V5SiO8 [F-43m, No. 216] was studied in r²SCAN+U (remark: the magnetic order is undecided), where its maximum atomic magnetic moment μ_max equals 1.98 Bohr magnetons, its saturation magnetic polarisation J_s equals 0.00 T and its FM stabilisation energy against the most favourable competing order equals -167 meV per magnetic atom.
ZnRh2O5 [Pmn2_1, No. 31] was studied in r²SCAN (remark: the magnetic order is undecided), where its maximum atomic magnetic moment μ_max equals 0.40 Bohr magnetons, its saturation magnetic polarisation J_s equals 0.00 T, its abs((N_↑ − N_↓)/(N_↑ + N_↓)) at E_F equals 0.00 % and its FM stabilisation energy against the most favourable competing order equals -4 meV per magnetic atom.
Ba3BiO6 [P2_1/c, No. 14] was studied in r²SCAN (remark: the magnetic order is undecided), where its maximum atomic magnetic moment μ_max equals 0.22 Bohr magnetons, its saturation magnetic polarisation J_s equals 0.06 T, its abs((N_↑ − N_↓)/(N_↑ + N_↓)) at E_F equals 100 % and its FM stabilisation energy against the most favourable competing order equals 3 meV per magnetic atom.
CoGeS3 [Cc] was studied in r²SCAN, where its maximum atomic magnetic moment μ_max equals 2.23 Bohr magnetons, its saturation magnetic polarisation J_s equals 0.00 T and its FM stabilisation energy against the most favourable competing order equals -61 meV per magnetic atom.
Li4Mn2(CO3)3(O2)3 [R3c] was studied in r²SCAN+U, where its maximum atomic magnetic moment μ_max equals 2.62 Bohr magnetons, its saturation magnetic polarisation J_s equals 0.00 T and its FM stabilisation energy against the most favourable competing order equals -45 meV per magnetic atom.
Within r²SCAN, MnPd [P2_1/c, No. 14] is found to have a maximum atomic magnetic moment μ_max of 4.09 Bohr magnetons, a saturation magnetic polarisation J_s of 0.00 T, an abs((N_↑ − N_↓)/(N_↑ + N_↓)) at E_F of 0.00 % and a FM stabilisation energy against the most favourable competing order of -124 meV per magnetic atom. Measurements on MnPd (CuAuI type, P4/mmm) find an ordered moment of 4.4 μB (for Mn, 298 K, neutron diffraction).
Within r²SCAN, EuPtTiTe5 [Cm] (remark: the magnetic order is undecided) is found to have a maximum atomic magnetic moment μ_max of 6.90 Bohr magnetons, a saturation magnetic polarisation J_s of 0.32 T, an abs((N_↑ − N_↓)/(N_↑ + N_↓)) at E_F of 78 % and a FM stabilisation energy against the most favourable competing order of 0.0 meV per magnetic atom.
CaMnSiO5 [C2/c] was studied in r²SCAN, where its maximum atomic magnetic moment μ_max equals 2.34 Bohr magnetons, its saturation magnetic polarisation J_s equals 0.00 T and its FM stabilisation energy against the most favourable competing order equals -48 meV per magnetic atom.
V4Mn4C [P4/mmm] was studied in r²SCAN, where its maximum atomic magnetic moment μ_max equals 2.55 Bohr magnetons, its saturation magnetic polarisation J_s equals 0.33 T and its abs((N_↑ − N_↓)/(N_↑ + N_↓)) at E_F equals 36 %.
BaCo2O3 [Fdd2, No. 43] was studied in r²SCANh, where its maximum atomic magnetic moment μ_max equals 2.37 Bohr magnetons, its saturation magnetic polarisation J_s equals 0.00 T and its FM stabilisation energy against the most favourable competing order equals -63 meV per magnetic atom.
TaV3O8 [C2] was studied in r²SCAN+U, where its maximum atomic magnetic moment μ_max equals 1.42 Bohr magnetons, its saturation magnetic polarisation J_s equals 0.37 T and its FM stabilisation energy against the most favourable competing order equals 10 meV per magnetic atom.
Mn22GaB6 [Fm-3m, No. 225] was studied in r²SCAN (remark: the magnetic order is undecided), where its maximum atomic magnetic moment μ_max equals 3.55 Bohr magnetons, its saturation magnetic polarisation J_s equals 0.12 T and its abs((N_↑ − N_↓)/(N_↑ + N_↓)) at E_F equals 29 %.
WNiCu2 [P-3] was studied in r²SCAN (remark: the magnetic order is undecided), where its maximum atomic magnetic moment μ_max equals 0.48 Bohr magnetons, its saturation magnetic polarisation J_s equals 0.01 T, its abs((N_↑ − N_↓)/(N_↑ + N_↓)) at E_F equals 2 % and its FM stabilisation energy against the most favourable competing order equals -2 meV per magnetic atom.
Within r²SCAN+U, LiNiO2 [C2/c] is found to have a maximum atomic magnetic moment μ_max of 1.00 Bohr magnetons, a saturation magnetic polarisation J_s of 0.00 T and a FM stabilisation energy against the most favourable competing order of -5.5 meV per magnetic atom.
Sr3CoTaO7 [I4mm, No. 107] was studied in r²SCAN+U (remark: the magnetic order is undecided), where its maximum atomic magnetic moment μ_max equals 2.91 Bohr magnetons and its saturation magnetic polarisation J_s equals 0.00 T.
Within r²SCAN, Li4O3 [R3m, No. 160] is found to have a maximum atomic magnetic moment μ_max of 0.33 Bohr magnetons, a saturation magnetic polarisation J_s of 0.02 T and an abs((N_↑ − N_↓)/(N_↑ + N_↓)) at E_F of 21 %.